[r²SCAN] Y2PtAgGa4 in Amm2, orthorhombic: mean Y Bader volume = 15.5 Å^3, mean Pt Bader volume = 25.0 Å^3, mean Ag Bader volume = 21.4 Å^3, mean Ga Bader volume = 17.9 Å^3
[r²SCAN] CoPt4Cu2 in Cmmm: CIE 1976 lightness = 85, CIELAB a* (+ red, − green) = 1, CIELAB yellow-blue coordinate b* = 4, CIE 1976 a,b chroma = 4
[r2SCAN+rVV10] ordered SrAg2Sb1.5As0.5 in P-4m2, tetragonal: mean Sr Bader volume = 20.5 Å^3, mean Ag Bader volume = 22.2 Å^3, mean Sb Bader volume = 30.6 Å^3, mean As Bader volume = 25.7 Å^3
[r²SCAN] ordered Zr2.5Ti0.5Au in P-4m2, tetragonal: g(EF) = 0.86 per eV per atom
[r2SCAN+rVV10] CsTlThBr6 in P-31c: Vzz at the Th nucleus = 4.07 ×10²¹ V/m², EFG asymmetry (Th) = 0.00, magnitude of the Th quadrupole coupling constant = 306 MHz, highest NQR transition frequency for Th = 91.8 MHz, Vzz at the Br nucleus = 8.51 ×10²¹ V/m², EFG asymmetry (Br) = 0.55
[r²SCAN] BaPd2SbAs in I4/mmm, tetragonal (remark: metallic, and in good metals electrons carry most of the heat): K/μ = 2.10, speed of sound (longitudinal) = 4.04 km/s, transverse speed of sound = 2.18 km/s, average elastic wave velocity vm = 2.43 km/s, T_Debye = 255 K, minimal lattice thermal conductivity (k_min) = 0.58 W m-1 K-1
[r2SCAN+rVV10] CsTi3Bi5 in P6/mmm, hexagonal: g(EF) = 0.51 per eV per atom
[r2SCAN shifted to the HSE06 gap] AcRhPuO6 in P312: RI (long-wavelength limit) = 2.45, optical permittivity ε_opt = 6.00, refractive index at a wavelength of 589 nm = 2.56, Δn (long-wavelength limit) = 0.382, birefringence value (Δn) at λ = 589 nm = 0.458, direct absorption onset at α = 1 μm⁻¹ = 1.92 eV